First-principles data

1. InAl$_{3}$As$_{4}$ (#215), point defect S$_{As}$, ordered phase of the alloy: r²SCAN shortest S–Al bond length, q = -1 2.28 angstrom, S displacement from the ideal lattice site, charge state -1 0.61 angstrom